When the (1 0 0) surface of tetragonal thallium gallium telluride (space group #140) (film 12.5 angstroms in thickness) is calculated with DFT (LDA), the electron affinity (EA) is 4.92 eV. We ran DFT-PBEsol on the (1 0 0) surface of monoclinic HZO (space group #4) (film 15.1 angstroms in thickness) and found that its electron affinity (EA) is 3.80 eV. We ran DFT (LDA) on a sheet of Hf3S5Se (space group R3) (3 layers) and found that its electron affinity (EA) is 5.51 eV. When the (1 0 0) surface of orthorhombic InBAlAs3 (space group #44) (film 3.8 angstroms in thickness) is calculated with DFT-r2SCAN, the electron affinity (EA) is 3.84 eV. We ran DFT-PBE on the (1 1 0) surface of thortveitite-type indium germanate (space group #12) (film 15.9 angstroms in thickness) and found that its electron affinity (EA) is 5.90 eV. When a (10-10) film of Al6C3SeS2 (t_film ≈ 10 Å, surface ∥ parent {11-20}_hex, Ga replacing the outermost Al) is calculated with DFT-PBE, the electron affinity (EA) is 3.45 eV. When the (11-20) surface of trigonal ZnCdS2 (space group #156) (film 7.9 angstroms in thickness) is calculated with HSE06@PBE, the electron affinity (EA) is 3.66 eV. We ran r2SCAN+D3(BJ) on a sheet of rhombohedral MoSTe (space group #160) (1-layer slab) (remark: doubtful) and found that its electron affinity (EA) is 4.91 eV.